First-principles data

formula; space group; method; enthalpy of formation [eV atom⁻¹]
Ba₂S₅Sn; P2₁/c; r2SCAN+rVV10; -1.52